Simulation summary

Task: estimate the PBE result for HfZrNi2Si4 in No. 6 (+1.5% biaxial strain in the (001) plane).
Answer: average DOS within approximately ±0.2 eV of the Fermi level 0.309 states/eV per atom

Q: What does r²SCAN give for TiNbO4 in No. 166?
A: The average DOS within approximately ±0.2 eV of the Fermi level is 0.601 states/eV per atom, the spin polarization near the Fermi level is 99.94 % and the maximum spin magnetic moment on a single atom is 0.599 Bohr magnetons.

Task: estimate the PBE result for L10 MnPd in P4/mmm (remark: not the ground state).
Answer: average DOS within approximately ±0.2 eV of the Fermi level 0.384 states/eV per atom, average Fermi velocity 6.309 10⁵ m/s, spin polarization near the Fermi level -34.20 % and maximum spin magnetic moment on a single atom 3.936 Bohr magnetons
In the lab, MnPd (CuAuI type, P4/mmm) shows an ordered moment of 4.4 μB (for Mn, 298 K, neutron diffraction).

Task: estimate the LAK result for WReO6 in No. 225.
Answer: average DOS within approximately ±0.2 eV of the Fermi level 0.168 states/eV per atom

Q: What does PBE give for MnFeTe2 in No. 164 (+0.5% biaxial strain in the (0001) plane)?
A: The average DOS within approximately ±0.2 eV of the Fermi level is 0.572 states/eV per atom, the spin polarization near the Fermi level is 12.08 % and the maximum spin magnetic moment on a single atom is 3.327 Bohr magnetons.

Task: estimate the rev-vdW-DF2 result for ZnSnN2 in P3m1 (on the lattice of MnSnN2).
Answer: average DOS within approximately ±0.2 eV of the Fermi level 0.124 states/eV per atom

Task: estimate the PBEsol result for ordered W0.5Mo0.5N in No. 44 (-0.5% uniaxial strain along [010]).
Answer: average DOS within approximately ±0.2 eV of the Fermi level 0.412 states/eV per atom, elastic strain energy 0.539 meV per atom and tension-positive uniaxial stress -3.530 GPa

Q: What does LDA give for CuCdS2 in No. 115 (at 6 GPa)?
A: The average DOS within approximately ±0.2 eV of the Fermi level is 0.684 states/eV per atom and the average Fermi velocity is 3.362 10⁵ m/s.